Simulation summary

Formula	Space group	Theory	Remark	Result	expt.
Bi2Zr	I4/mcm, #140	PBEsol with the coupling to phonons	-	electronic heat capacity coefficient γel 2.04 mJ/(mol K²)	-
RhTc2	Cmcm, #63	DFT-LDA	-	1/α at 30.4 nm (TDDFT) 11.9 nm; 1/α at 58.4 nm (TDDFT) 4.2 nm; R(30.4 nm) from TDDFT 1.01 %; R(58.4 nm) from TDDFT 33.9 %	-
Cu3Au-type Ir3Zr	-	GGA-PBEsol	-	electrical resistivity of a square nanowire 8 nm wide at room temperature 21.1 uOhm cm	-
La2SiOI	C2/m, #12	a learned potential, which relaxed it where DFT didn't	-	relaxed volume (MLIP only) 26.66 Å³/atom; MLFF formation energy at the MLFF-optimized geometry -2.062 eV per atom; energy above hull (E_hull) from relaxation with only a machine learning interatomic potential 118 meV/atom	-
ferrous oxide	Immm, #71	r²SCAN+U	-	E_form -1.41 eV per atom	FeO (wüstite, Fm-3m): formation enthalpy = -272 kJ/mol, or -1.41 eV/atom (298.15 K, actual composition about Fe0.95O)
Li3H2	R-3m, #166	vdW-DF3-opt2	-	E_form -0.36 eV per atom	-
PbSiO4	I41/amd	DD-r²SCANH with spin-orbit coupling	-	DD-r2SCANH minimum direct gap minus fundamental gap 0.00 eV	-
NdBiO4	C2/c	r2SCAN meta-GGA	without LO-TO splitting	highest Γ-point phonon frequency 637 cm⁻¹	-
MnW2B2	P4/mbm, #127	r2SCAN meta-GGA	-	spin polarization of the current (negative for minority spin) 0.0 %; minimum plasma frequency over all directions 3.66 eV; maximum plasma frequency over all directions 4.27 eV; ρλ 15.3 10⁻¹⁶ Ω m²; ρλ along the best axis 14.3 10⁻¹⁶ Ω m²; resistivity × electron MFP, worst axis 17.5 10⁻¹⁶ Ω m²	-
ordered Ga0.5Al0.5Se	R3m, #160	HSE06 hybrid DFT	-	calculated energy band gap 1.85 eV	-
PdSbAs	P213, #198	r2SCAN meta-GGA	-	flat-surface solar absorptance 41 %; quasi-static Q_LSPR (−ε1/ε2) at 800 nm 0.00; reflectivity at 800 nm 60 %; luminous transmittance in daylight (10 nm film) 13 %; 800 nm reflectivity contrast between light polarizations 0 points	-
Ba2Na2Po2O	I4/mmm, #139	r2SCAN meta-GGA	-	net magnetization 0.00 μB/atom	-